First-principles data

At the r²SCAN+rVV10 level, an O atom (bonded to C and Hf) of intact adsorbed Hf(OMe)4 on pristine Ru(0001) (surface coverage 0.99 nm⁻²) shows an O–C bond length of 1.40 Å, an O–Hf bond length of 1.92 Å and a height h above the top non-H atom of the adsorbate-free slab of 3.9 Å. According to r²SCAN+rVV10, an O atom (bonded to C, and to Hf of the surface) of intact adsorbed MeCHO on hydroxylated monoclinic HfO2 (-111) facet with 2.3 terminal OH and 2.3 μ-OH groups per nm² (surface coverage 0.76 nm⁻²) (remark: a bond of the surface opens) has an O–C bond length of 1.37 Å, an O(adsorbate)-Hf(surface) bond distance of 2.03 Å and a height h above the top non-H atom of the adsorbate-free slab of 0.2 Å. At the r²SCAN+rVV10 level, an O atom (in C8H20HfO4; bonded to C and Hf, and to Si of the surface) of reacted Hf(OEt)4 (split into C6H15HfO3 (on O) and C2H5O (on Si)) on OH-terminated amorphous SiO2 (4.1 OH nm⁻²) (surface coverage 0.34 nm⁻²) (remark: one small patch, and a learned potential made the glass; the surface is metastable, as it has a lower form; other products may be lower) shows an O–C bond length of 1.45 Å, an O–Hf bond length of 2.47 Å, an O(adsorbate)-Si(surface) bond distance of 1.64 Å and a height h above the top non-H atom of the adsorbate-free slab of -0.2 Å.